1. ordered In₀.₅Al₀.₂₅Ga₀.₂₅Sb₀.₇₅As₀.₂₅ (space group P1, #1), substitutional Si impurity at the In site (next to 1 As and 3 Sb), 1 in every 8 substituted: r2SCAN unit cell dimension a 4.405 Å, b lattice parameter 7.611 Å, lattice parameter c 7.609 Å, mean dopant–neighbour distance over the 4 closest atoms 2.574 Å, relative change in volume per atom -0.732 %